1. Ga3Al2As2Sb3 (space group Cm), neutral Sb-on-Al antisite (next to 4 Sb), 30-atom cell: GGA-PBEsol (remark: doubtful) cell spin magnetic moment 0.214 μB, maximum atom-resolved spin moment 0.031 μB
2. CaZn2As2 (space group P-3m1), (11-20) surface, 8.4 Å film: GGA-PBE surface formation energy 0.60 J/m²
3. tantalum gallium carbide Ta2GaC, (10-10) film, ~8 Å thick, indexed on the ordered crystal's axes, outermost Ga replaced by Li: GGA-PBEsol work function Φ 3.49 eV
4. manganese molybdenum nitride MnMoN2 (space group P63/mmc), (11-20) facet, film thickness 4.2 Å: MACE-MPA-0 (machine-learned potential) surface formation energy 1.96 J/m²
5. MgSiO3 (magnesium metasilicate) (space group R3c), neutral magnesium vacancy defect, 40-atom simulation cell: r²SCAN+D3(BJ)-ATM cell spin magnetic moment 2 μB, maximum atom-resolved spin moment 0.262 μB
6. potassium nitrate phase IV(010) slab, film thickness 5.3 Å: PBE+D3(BJ) E_vac − E_CBM 2.46 eV
7. BiSnSbTe4 (space group R3m), sheet, 1L: HSE (remark: doubtful) ionization energy 5.22 eV
8. cadmium magnesium zinc oxide CdMg3Zn2O6 (space group P1): PBE+D3 (remark: doubtful: it includes the strain energy of another functional's geometry) mixing enthalpy with respect to R3 CdZn5O6 and R3 CdMg5O6 -1.941 meV atom⁻¹